tetragonal praseodymium yttrium vanadium oxide PrY7V8O32 in I-4, (001) face by r2SCAN meta-GGA => surface energy 0.8 J/m²
triclinic bismuth magnesium oxide Bi4MgO8 in P-1, (10-1) face by r2SCAN meta-GGA => surface energy 0.2 J/m²
Ti3MoAl2 in P-3m1, (10-10) surface by r2SCAN meta-GGA => surface energy 2.4 J/m²
monoclinic Cu2CdSiTe3S in Cm, (001) face by r²SCAN+rVV10 (remark: may be polar) => surface energy 0.8 J/m²
cubic magnesium zinc selenide Mg3ZnSe4 in P-43m, (210) face by r2SCAN meta-GGA => surface energy 0.8 J/m²
hexagonal intermetallic BaAgZn in P-6m2, (11-22) face by r2SCAN meta-GGA => surface energy 0.6 J/m²
tetragonal intermetallic Cu4Au5 in I4/mmm, (110) face by r2SCAN meta-GGA => surface energy 1.1 J/m²
monoclinic cesium uranium fluoride Cs2UF7 in P21/c, (10-1) face by r²SCAN+rVV10 => surface energy 0.2 J/m²
tetragonal lanthanum platinum silicide LaPt2Si2 in P4/nmm, (101) face by r²SCAN+rVV10 => surface energy 1.7 J/m²
CdZn4S5 in I-4, (130) surface by r2SCAN meta-GGA => surface energy 0.7 J/m²
monoclinic Th4Ge3N2 in C2/m, (20-3) face by r²SCAN+rVV10 => surface energy 1.1 J/m²
tetragonal copper zinc gallium telluride CuZn2GaTe4 in I-42m, (102) face by r²SCAN+rVV10 => surface energy 0.5 J/m²
orthorhombic intermetallic ZrNiIr in Imma, (011) face, without spin polarization by r2SCAN meta-GGA => surface energy 2.2 J/m²
tetragonal hafnium zirconium oxide HfZr15O32 in I-42m, (001) face by r2SCAN meta-GGA => surface energy 1.4 J/m²
spinel ZnFeCrO4 in Imma, (001) face by r²SCAN+U => surface energy 1.5 J/m²
orthorhombic strontium arsenide Sr3As4 in Fdd2, (010) face by r²SCAN+rVV10 => surface energy 0.7 J/m²
Na2SnSe3 in P21/c, (100) surface by r2SCAN meta-GGA => surface energy 0.2 J/m²
orthorhombic GeSe2 in Fdd2, (110) face by r2SCAN meta-GGA => surface energy 0.3 J/m²
Sb2OF8 in P2/c, (012) surface by r²SCAN+rVV10 => surface energy 0.2 J/m²
cubic Ba2SrSeO6 in Fm-3m, (331) face by r2SCAN meta-GGA => surface energy 1.0 J/m²
monoclinic Sr2Cu(PO4)2 in C2/m, (310) face by r2SCAN meta-GGA => surface energy 0.6 J/m²
Ag2ZnGeTeS3 in Cm, (001) surface by r2SCAN meta-GGA => surface energy 0.4 J/m²
orthorhombic rubidium titanium oxide Rb2TiO3 in Cmce, (001) face by r²SCAN+rVV10 => surface energy 0.4 J/m²
tetragonal intermetallic Sc4AuGa3 in P4/mmm, (110) face by r²SCAN+rVV10 => surface energy 1.4 J/m²
tetragonal cesium sodium telluride CsNaTe in P4/nmm, (001) face by r2SCAN meta-GGA => surface energy 0.1 J/m²
Tl24Zn7SnCl40 in I-4m2, (112) surface by r2SCAN meta-GGA => surface energy 0.2 J/m²
monoclinic intermetallic Zr2Ni7 in C2/m, (11-1) face, without spin polarization by r2SCAN meta-GGA => surface energy 2.4 J/m²
orthorhombic sodium zinc fluoride NaZn2F5 in Cmcm, (113) face by r²SCAN+rVV10 => surface energy 0.7 J/m²
orthorhombic PbGeS2 in Pmc21, (001) face by r²SCAN+rVV10 (remark: may be polar) => surface energy 0.5 J/m²
Ga2TeSe2 in I41md, (110) surface by r²SCAN+rVV10 (remark: may be polar) => surface energy 0.7 J/m²
orthorhombic intermetallic IrZnIn in Pmmm, (110) face by r2SCAN meta-GGA => surface energy 1.4 J/m²
tetragonal zinc indium gallium sulfide ZnInGaS4 in I-4, (103) face by r2SCAN meta-GGA => surface energy 0.6 J/m²